Calculated properties

With LAK on r²SCAN geometries, we obtain for an O atom (bonded to 2 In and 1 Ga; 2.68 Å from the defect) at interstitial H (charge -1; as a hydroxyl; nearest metals Ga at 2.3 Å, Ga at 2.4 Å, In at 2.6 Å, In at 2.8 Å and Ga at 3.0 Å) in amorphous indium-gallium oxide (2:1 In:Ga) (remark: such values missed their lab check; a learned potential made the glass; it may ionize in a larger cell; metals trap two of the electrons, and in HSE06 such forms are almost never as stable as charge +1; includes a lasting rearrangement of the glass) a quadrupole coupling C_Q of ¹⁷O of 5.03 MHz.
With DFT-r2SCAN, we obtain for an In atom (neighbours O at 2.12, 2.23, 2.24, 2.25, 2.45 and 2.52 Å; H at 1.91 Å; nearest metal In at 3.22 Å; 1.91 Å from the defect) at interstitial H (charge -1; as H on metal; nearest metals In at 1.9 Å, In at 2.0 Å, In at 2.8 Å, In at 3.3 Å and In at 3.6 Å) in amorphous In2O3 (remark: not checked against measurements; a learned potential made the glass; usually not the lowest form at this charge; without the cell's charged background, about 0.2 eV higher per unit of positive charge; with the core hole its sign may differ) an initial-state In 1s binding-energy shift (relative to its element's mean in the defect-free film) of 0.00 eV and an initial-state In 1s binding-energy shift (relative to the same atom without the defect) of -0.09 eV.
Calculations on a beryllium–zinc defect pair (Be_Ga–Zn_Ga) in wurtzite GaN (P63mc) (charge -1, spin 1/2, about C1 symmetry, nucleus: N with 1 Be at 1.83 Å and 3 Ga at 1.94 to 1.95 Å, 2.82 Å from the atom with the most spin) with PBEsol on HSE06 geometries yield an isotropic ¹⁴N hyperfine coupling a of 9.49 MHz, an axial ¹⁴N hyperfine coupling b (A∥ = a + 2b) of 4.38 MHz, a quadrupole coupling eQVzz/h of ¹⁴N of -0.53 MHz and a net spin on the atom (in its Voronoi cell) of 0.087 electrons.
With DFT-HSE06, we obtain for iron substituting for germanium in argutite (GeO2) (0 charge state, total spin 1, close to D2h) a net spin on all the Fe atoms of 1.94 electrons, a net spin on all the Ge atoms of 0.00 electrons and a net spin on all the O atoms of 0.06 electrons.
With LAK on r²SCAN geometries, we obtain for a Zn atom (bonded to 4 O; 2.53 Å from the defect) at an O vacancy holding two H (charge +2; as one H on metal and a hydroxyl; the missing O was bonded to 2 In, 1 Ga and 1 Zn; nearest metals In at 2.2 Å, Zn at 2.2 Å, In at 2.3 Å, Ga at 2.3 Å and In at 3.4 Å) in a-In–Ga–Zn–O with cation ratio In:Ga:Zn = 5:1:3 (remark: such values missed their lab check; a learned potential made the glass) a quadrupole coupling C_Q of ⁶⁷Zn of 25.4 MHz.
Calculations on the band of the antisymmetric N-C stretch of CH3 bonded to N (3 modes per cell) at the reacting site after the step Ge-O-H* + Hf(NMe2)4 → Ge-O-Hf(NMe2)3* + HNMe2 (earlier: GeCl4 binds at O-H and loses Cl as HCl, then H2O replaces the grafted group's Cl with OH, releasing HCl (three times)) on Q³ α-cristobalite SiO2(101) surface (4.9 SiOH nm⁻²) (cell area 1.6 nm²) with r²SCAN+rVV10 (remark: such values missed their lab check in r2SCAN+rVV10; the product may have lower forms) yield a harmonic wavenumber (intensity-weighted mean) of 1162 cm-1.
Calculations on scandium diffusion via vacancies in intermetallic TiAl3 (I4/mmm) (Al-substitutional, in a pair with V_Al, rich limits at Δμi = 0 or zero vacancy formation energy, whichever is reached first, without other compounds) with DFT-r2SCAN (remark: this method missed its lab check; an upper bound; diffusion in real samples may be far faster) yield an activation energy of diffusion with equilibrium vacancies (Ti-rich) of 3.10 eV and an activation energy of diffusion with equilibrium vacancies (Al-rich) of 3.68 eV.
Calculations on niobium diffusion via vacancies in tantalum carbide (Ta2C) (P-3m1) (substitutional on the Ta site, paired with V_Ta) with optB86b-vdW on r²SCAN geometries (remark: not checked against measurements; activation energies built on it missed their lab check) yield a migration barrier (within the (001) plane) of 3.03 eV, a upper bound on the migration barrier (in all three dimensions) of 5.77 eV and a top of the highest hop in which the guest moves (above the lowest guest-vacancy pair) of 2.58 eV.
With DFT-r2SCAN, we obtain for heavily In-doped Si3Ge (P-4m2) with 3.12% substitution on the Ge sublattice (3.8×10²⁰ cm⁻³) (ordered alloy, periodically repeated neutral dopants, lattice constants fixed at the undoped r2SCAN values, no SOC) (remark: not checked against measurements) a band velocity relative to the undoped band's (corrected for the array's band folding, at the Fermi surface) of 0.93, a spectral weight kept by the unfolded band (at the Fermi surface) of 77 %, a share of the band on In (at the Fermi surface) of 7.2 % and a share of the band on the replaced atom before doping (at the Fermi surface) of 1.1 %.
Calculations on interstitial Co in B-Ta2O5 (C2/c) with r²SCAN with HSE06 band edges (remark: a lower state may be missing) yield a zero phonon line (hole capture at charge +1) of 3.19 eV, a relaxation energy (hole capture at charge +1) of 0.91 eV, a mean phonon energy (hole capture at charge +1) of 54 meV, a lower bound on the Huang Rhys factor (hole capture at charge +1) of 16.9, a classical barrier to nonradiative capture (hole capture at charge +1) of 1.42 eV and an emission width at 300 K (hole capture at charge +1) of 0.59 eV.
Calculations on Be on Ga's site next to In on Ga's site in beta-Ga2O3 (C2/m) (charge 0, spin 1/2, on the Ga site with 4 O at a mean 1.84 Å and the Ga site with 6 O at a mean 2.00 Å, about C1 symmetry, nucleus: Ga with 4 O at 1.83 to 1.87 Å, 3.15 Å from the atom with the most spin) with DFT-HSE06 (remark: the isotropic part lacks core polarization) yield a principal ⁶⁹Ga hyperfine value (smallest in size) of -6.21 MHz, a principal ⁶⁹Ga hyperfine value (middle in size) of -7.59 MHz and a principal ⁶⁹Ga hyperfine value (largest in size) of -7.80 MHz.
With DFT-r2SCAN, we obtain for a Zn atom (bonded to 4 O; 3.53 Å from the defect) at an O vacancy (charge +2; the missing O was bonded to 1 Ga and 3 Zn; nearest metals Zn at 1.7 Å, Zn at 2.4 Å, Ga at 2.4 Å, Zn at 3.0 Å and Ga at 3.3 Å) in a-In–Ga–Zn–O with cation ratio In:Ga:Zn = 1:1:2 (remark: not checked against measurements; a learned potential made the glass; includes a lasting rearrangement of the glass; without the cell's charged background, about 0.2 eV higher per unit of positive charge; with the core hole its sign may differ) an initial-state Zn 1s binding-energy shift (relative to its element's mean in the defect-free film) of 0.18 eV and an initial-state Zn 1s binding-energy shift (relative to the same atom without the defect) of 0.01 eV.